PBE predicts that AlIn3O6 (R3) (+2.4% biaxial strain in the (10-10) plane) has an E(ε) − E(0) of 10.33 meV/atom and a ⟨σ∥⟩ (tension positive) of 5.864 GPa.
PBE predicts that magnesium metasilicate (R3c) (-3% uniaxial strain along [0001]) has an E(ε) − E(0) of 8.373 meV/atom and a uniaxial normal stress (compression negative) of -9.964 GPa.